{"formula": "HfTi4S10", "sg": "C2/m, monoclinic", "case": "-1.6% isotropic strain within the (001) plane", "xc": "r2SCAN+rVV10", "maximum first-shell bond length around sulfur [Å]": 2.530, "εzz (z normal to the (001) plane) [%]": 1.459}
{"formula": "Cu3TaS2Te2", "sg": "Cmm2, orthorhombic", "case": "at a pressure of 2 GPa", "xc": "r²SCAN", "maximum first-shell bond length around sulfur [Å]": 2.338, "volumetric change [%]": -4.536}
{"formula": "SnPtS2Se2", "sg": "C2/m", "case": "+0.8% uniaxial strain along [001]", "xc": "r2SCAN+D3(BJ)", "maximum first-shell bond length around sulfur [Å]": 2.576, "mean ε_trans [%]": -0.275}
{"formula": "alpha-cadmium(II) sulfate", "sg": "Pmn21, orthorhombic", "case": "at a pressure of 4 GPa", "xc": "r²SCAN", "maximum first-shell bond length around sulfur [Å]": 1.476, "volumetric change [%]": -4.765}
{"formula": "Mg5SSe4", "sg": "Immm, orthorhombic", "case": "at a pressure of 2 GPa", "xc": "r²SCAN", "maximum first-shell bond length around sulfur [Å]": 2.682, "volumetric change [%]": -2.688}
{"formula": "Cu2ZnGeTe3S", "sg": "Cm, monoclinic", "case": "uniaxially strained by +1.2% along [010]", "xc": "r²SCAN", "maximum first-shell bond length around sulfur [Å]": 2.390, "mean ε_trans [%]": -0.343}
{"formula": "herzenbergite (stannous sulfide)", "case": "-1% isotropic strain within the (100) plane", "xc": "r²SCAN", "maximum first-shell bond length around sulfur [Å]": 2.636, "εzz (z normal to the (100) plane) [%]": 0.756}
{"formula": "In2TeS4", "sg": "C2/m, monoclinic", "case": "-2.25% isotropic strain within the (001) plane", "xc": "HSE06+D3", "maximum first-shell bond length around sulfur [Å]": 2.557}
{"formula": "bismuth thiobromide (BiSBr)", "sg": "P21/m, monoclinic", "case": "+1.6% isotropic strain within the (100) plane", "xc": "HSE06+D3", "maximum first-shell bond length around sulfur [Å]": 2.744, "εzz (z normal to the (100) plane) [%]": -2.527}
{"formula": "germanium disulphide (GeS2)", "sg": "Fdd2, orthorhombic", "xc": "PBEsol", "maximum first-shell bond length around sulfur [Å]": 2.236}
{"formula": "LiS8", "sg": "P-1", "case": "at 4.5 GPa", "xc": "rVV10", "maximum first-shell bond length around sulfur [Å]": 1.925, "volumetric change [%]": -11.91}
{"formula": "Nb2TiSnS8", "sg": "P-1, triclinic", "case": "uniaxially strained by +3% along [001]", "xc": "r2SCAN+D3(BJ)", "maximum first-shell bond length around sulfur [Å]": 2.594, "mean ε_trans [%]": -0.581}
{"formula": "Pb6S5", "sg": "C2/m", "case": "+2% biaxial strain in the (001) plane", "xc": "r²SCAN", "maximum first-shell bond length around sulfur [Å]": 3.014, "εzz (z normal to the (001) plane) [%]": -2.488}
{"formula": "Ga2SSe2", "sg": "Imm2, orthorhombic", "case": "+2% isotropic strain within the (001) plane", "xc": "r²SCAN", "maximum first-shell bond length around sulfur [Å]": 2.220, "εzz (z normal to the (001) plane) [%]": -1.751}
{"formula": "NiGa2S4", "sg": "C2/m", "case": "-1.5% uniaxial strain along [010]", "xc": "rVV10", "maximum first-shell bond length around sulfur [Å]": 2.420, "mean ε_trans [%]": 0.348}
{"formula": "AgMnInS3", "sg": "P1, triclinic", "case": "+2% isotropic strain within the (001) plane", "xc": "PBEsol", "maximum first-shell bond length around sulfur [Å]": 2.540, "εzz (z normal to the (001) plane) [%]": -2.137}